DFT results

Al$_6$La$_2$Zn$_3$ (P-62m)
functional: PET-OMat-S (machine-learned potential)
B$_0$: 70 GPa

Cu2CdO4 (I41/a)
functional: DFT-LDA
computed largest spacing between adjacent energy levels near the Fermi level: 0.335 eV
computed occupied-unoccupied gap: 0.335 eV

Mg$_2$SrZn$_2$ (I4/mmm), (100) surface plane, film 6.6 angstroms in thickness
functional: DFT (r2SCAN)
⟨d$_{NN}$⟩: 2.770 Å
film thickness t from the outermost nuclear positions: 4.200 Å
minimum interatomic distance: 2.479 Å

Mg2Pt4AlGa3 (Fmm2)
functional: DFT (r2SCAN)
remark: doubtful: the k-mesh, or the interpolation on it, may be too coarse
cell length a: 8.091 Å
cell length c: 19.22 Å

Ag$_4$AuCuN$_2$Te$_8$ (P-4)
functional: DFT (PBEsol)
remark: doubtful: the cell and its end members may not have kept one structure
formation energy referenced to the P-421m phases of Ag$_2$CuNTe$_4$ and Ag$_2$AuNTe$_4$: 0.121 meV atom⁻¹

LaN$_2$Zr (R-3m)
functional: DFT-LDA
density of electronic states g(E) within roughly 0.4 eV on either side of the Fermi level: 0.284 states/eV per atom

MoMnGaC (P-3m1), (11-20) surface, 7.4 Å film
functional: DFT-LDA
remark: doubtful: it includes the strain energy of another functional's geometry
E$_{surf}$: 2.60 J/m2

O$_6$TiZr$_2$ (P4$_2$/mnm), (101) surface plane, film 8.5 angstroms in thickness
functional: hybrid DFT (HSE06)
computed band-gap energy: 5.52 eV